When InBi in I4/m is calculated with HSE06, the formation energy is 0.05 eV per atom.

When As3Ge2Mg2P in #5 is calculated with PBEsol, the formation energy is -0.25 eV per atom.

When AlZr5 in #65 is calculated with HSE06, the formation energy is -0.16 eV per atom.

When CuHf3Mg2 in #123 is calculated with r2SCAN+SOC (remark: doubtful: it includes the strain energy of another functional's geometry), the formation energy is 0.12 eV per atom.

We ran LDA on BrClO2Y2 in #99 (remark: doubtful: it includes the strain energy of another functional's geometry) and found that its formation energy is -3.39 eV per atom.

When Ag2As2Hf in #164 is calculated with HSE06 (remark: doubtful: it includes the strain energy of another functional's geometry), the formation energy is -0.40 eV per atom.

We ran PET-MAD-S 1.6 (machine-learned potential) on AsCs2Mg2Sb in #99 and found that its formation energy is -0.78 eV per atom.

We ran rVV10 on CuMgSr2 in #99 and found that its formation energy is 0.00 eV per atom.

When Mg2MoO8Sc2W in #12 is calculated with PBEsol (remark: not the ground state; doubtful: the cells may be in different spin or electronic states, so their differences needn't come from the stated change), the formation energy is -2.57 eV per atom.

When Rb2ZnGeTe4 in I-42m is calculated with LDA (remark: doubtful: it includes the strain energy of another functional's geometry), the formation energy is -0.54 eV per atom.

We ran PET-OMAD-S (machine-learned potential) on MgPd2Zn in #225 and found that its formation energy is -0.64 eV per atom.

We ran HSE06 on NaRbS4Ta2 in #164 (remark: doubtful: it includes the strain energy of another functional's geometry) and found that its formation energy is -1.25 eV per atom.